Computed values

Calculations on Mn on Ga's site next to S on N's site in wurtzite GaN (P63mc) (charge +1, spin 2, about Cs symmetry, nucleus: Mn with 3 N at 1.90 to 1.97 Å and 1 S at 2.34 Å, part of the defect and with the most spin) with PBEsol on HSE06 geometries (remark: not checked against measurements) yield a ⁵⁵Mn quadrupole coupling constant CQ of -36.4 MHz.